Calculated properties

Compound	Space group	System	Theory	Remark	Result
AlAu	P21/m	rearranged defect that replaces one Al with Cl, angle between the a and c axes of 92°	PBEsol + defect scattering theory	not checked against measurements; less reliable, as a host atom has left its site; another form has nearly the same energy	average residual resistivity per at.% over crystal directions, dilute limit 29.9 μΩ cm per at.%
CaSi	Cmcm	interstitial C next to a vacancy of Ca	r²SCAN + defect scattering theory	not checked against measurements; only metastable, as the same atoms are lower as a pair	average residual resistivity per at.% over crystal directions, dilute limit 66.1 μΩ cm per at.%; Δρ_0,a/c in the dilute limit 50.6 μΩ cm per at.%; dilute-limit defect resistivity per at.% for current along b 103 μΩ cm per at.%; residual resistivity increase per at.% of defects along [001], dilute limit 45.0 μΩ cm per at.%